P6/mmm MgB2(10-11) on P63/mmc BN(0001) | r²SCAN+rVV10 | shortest distance across 3.18 Å | interface dipole 0.57 eV